Calculated properties

Task: estimate the LDA result for a Cd atom occupying an In lattice site (Cd_{In}) (9-fold site) in AgIn5 [I4/mcm] (1 of 20 replaced).
Answer: density of states within about 0.4 eV of the Fermi level 0.360 states/eV per atom

Task: estimate the PBEsol result for Ba4MgIn [P4/mmm].
Answer: bulk modulus 14 GPa

Task: estimate the r²SCAN+D3(BJ) result for WNbS4 [P-6m2].
Answer: density of states within about 0.4 eV of the Fermi level 0.366 states/eV per atom

Task: estimate the HSE06 result for the (010) surface plane of ZnAl3 [C2/m] (slab thickness = 5.6 Å).
Answer: density of states within about 0.2 eV of the Fermi level 0.396 states/eV per atom

Q: What does SevenNet-l3i5 (machine-learned potential) give for an As atom occupying a N lattice site (As_{N}) (site 1 of 5) in Ga7AlN5P3 [Pm] (1 of 10 replaced)?
A: The substitution energy is 1.01 eV.

Task: estimate the r2SCAN result for CuAlTe2 [I-42d].
Answer: elastic constant C44 37.01 GPa, Poisson's ratio (Hill average) 0.289, longitudinal speed of sound in a polycrystal 4.194 km/s, transverse speed of sound in a polycrystal 2.286 km/s and elastic Debye temperature 251.8 K
When it is measured, the Debye temperature is 303 K (chalcopyrite).

Q: What does MS-PBEl give for a F atom occupying an O lattice site (F_{O}) (site 2 of 10) in ordered Ta0.5Nb1.5O5 [P1] (1 of 20 replaced) (remark: doubtful: it includes the strain energy of another functional's geometry)?
A: The substitution energy is -0.42 eV.

Q: What does r2SCAN give for H2V2O5 [C2/m]?
A: The shortest distance between two atoms is 1.003 Å.

Q: What does mBEEF give for a Ge atom occupying an Al lattice site (Ge_{Al}) in AlSnO3 [P-31m] (1 of 6 replaced) (remark: doubtful: it includes the strain energy of another functional's geometry)?
A: The substitution energy is 4.56 eV.

Task: estimate the LDA result for Al5Ga3Ge4O20 [P1] (remark: doubtful: it includes the strain energy of another functional's geometry).
Answer: formation energy -2.52 eV/atom

Task: estimate the HISS+SOC result for the (010) surface plane of Be2HgZnSe4 [Cm] (slab thickness = 5.8 Å).
Answer: electron affinity 3.53 eV

Task: estimate the r2SCAN result for Sc2Rh3Sn2 [Cm].
Answer: lattice constant a 7.782 Å, lattice constant b 4.494 Å, lattice constant c 7.728 Å, density 8.294 g/cm³, mean distance to the nearest neighbour 2.718 Å and mean distance from Rh to its 11 nearest neighbours 2.860 Å

Q: What does r2SCAN give for TaWN2 [P3m1]?
A: The lattice constant a is 3.038 Å and the lattice constant c is 12.38 Å.

Task: estimate the r2SCAN result for the (010) surface plane of thallium(I) triiodide (TlI3) [Pnma] (slab thickness = 9.3 Å).
Answer: surface energy 0.07 J/m2

Task: estimate the r²SCAN+SOC result for a Hf atom occupying an Y lattice site (Hf_{Y}) (next to 6 S) in Y3SeS2 [P-3m1] (1 of 12 replaced).
Answer: substitution energy 2.32 eV

Q: What does rVV10 give for MnNb2S4Se2 [P3m1] (remark: not the ground state)?
A: The density of states within about 0.4 eV of the Fermi level is 0.639 states/eV per atom, the spin polarisation near the Fermi level is -11.41 % and the largest spin moment on one atom is 2.710 μB.